Simulation summary

Ba2Au2In3 (space group C2/m, no. 12) / DFT (r2SCAN) / nearest neighbours (Au–In): 2.82 Å / nearest neighbours (Ba–Au): 3.48 Å
V2CrRu (space group P4/mmm, no. 123) / DFT (r2SCAN) / quadrupole coupling size (Cr): 5.23 MHz / highest NQR line (Cr): 2.62 MHz / field gradient Vzz (Ru): -1.38 ×10²¹ V/m² / field gradient's asymmetry (Ru): 0.00 / quadrupole coupling size (Ru): 15.3 MHz / highest NQR line (Ru): 4.60 MHz
Sr2IrPt3Si4 (space group P-4m2) / DFT (r2SCAN) / bulk modulus: 131 GPa
CsRbPb2Bi2 (space group Imm2, no. 44) / r2SCAN+rVV10 / energy above hull: 12 meV/atom / cohesive energy: 2.54 eV/atom / density: 7.20 g/cm³ / formation energy with spin-orbit coupling: -0.405 eV/atom